At the MACE-MPA-0 (machine-learned potential) level, K2NiF4-type Rb2MgF4 [I4/mmm] shows a V/N of 17.1 Å³ per atom. According to GGA-PBEsol, In3Al2P4Sb [Imm2] has a Hill-averaged shear modulus G_H of 32.91 GPa, a Young's modulus (Voigt–Reuss–Hill average) of 84.92 GPa, a Hill-averaged Poisson ratio of 0.290, an empirically estimated Vickers hardness of 4.969 GPa and a v_L (polycrystal) of 5.090 km/s.